Simulation summary

crystal & space group & lab value & theory & result \\
\hline
Sr2AgBi2 & No. 12 & - & r2SCAN+rVV10 & nearest neighbours (Ag–Bi) 2.87 Å; nearest neighbours (Sr–Bi) 3.31 Å; nearest neighbours (Sr–Ag) 3.33 Å \\
Cs2TiCl6 (cesium hexachlorotitanate) & No. 225 & density = 3.28 g/cm³ (298 K) & r2SCAN+rVV10 & energy above hull 0.0 meV/atom; cohesive energy 3.83 eV/atom; density 3.34 g/cm³ \\
Zr4Ru3Rh & No. 47 & - & r2SCAN & reflectance (450 nm) 46 %; reflectance (550 nm) 46 %; reflectance (633 nm) 51 %; reflectance (650 nm) 52 % \\
NaMgAlCl6 & No. 163 & - & r2SCAN & electrons per atom (filled shells, Al 3p) 1.5; electrons per atom (filled shells, Cl 3p) 5.6; band centre from the valence band top (filled shells, Cl 3p) -1.48 eV \\
Mn5Ru & No. 12 & - & r2SCAN & states at the Fermi level per eV per atom of its element (Mn 3d) 0.46; states at the Fermi level per eV per atom of its element (Ru 4d) 0.33 \\
La5Sn & Cmmm & - & r2SCAN & states at the Fermi level 1.22 per eV per atom \\
C22H10Br2F4 & No. 2 & - & r2SCAN+rVV10 & shear modulus 5.3 GPa; Young's modulus 13.8 GPa; Poisson ratio 0.30; density 2.01 g/cm³; hydrostatic bulk modulus 11.2 GPa; universal anisotropy index 5.0 \\
Rb3Tl3CuCl8 & No. 12 & - & r2SCAN+U+rVV10 & nearest neighbours (Cu–Cl) 2.30 Å; nearest neighbours (Tl–Cl) 3.15 Å; nearest neighbours (Rb–Cl) 3.17 Å \\